Computed values

Q: What does r2SCAN meta-GGA give for C5 Ge3 Pb4 Si4 (space group Imm2) (remark: doubtful: the cell and its end members may not have kept one structure)?
A: The ΔH_mix relative to PbSiGe₂ (Amm2) and PbSiC₂ (Amm2) is 58.84 meV per atom.

Task: estimate the WC result for C3 Ge5 Pb4 Si4 (space group Imm2) (remark: doubtful: it includes the strain energy of another functional's geometry).
Answer: ΔH_mix relative to PbSiGe₂ (Amm2) and PbSiC₂ (Amm2) 84.25 meV per atom